First-principles data

Mg3SeTe2 (P-6m2) by GGA-PBE => cell volume per atom 25.1 Å3/atom